HgMgS2 (R3m) was studied in DFT (PBEsol), where its compression modulus equals 59 GPa. Within DFT (PBEsol), tetragonal TiCuCoAl (P4mm) is found to have a (ρλ)_avg over directions of 11.07 10⁻¹⁶ Ω m², a product of resistivity and electron mean free path in the ab plane of 9.643 10⁻¹⁶ Ω m², a ρλ product along [001] of 15.70 10⁻¹⁶ Ω m², a Poisson's ratio (Voigt–Reuss–Hill average) of 0.307, a polycrystalline P-wave velocity of 6.289 km/s and an aggregate shear-wave velocity V_S of 3.320 km/s.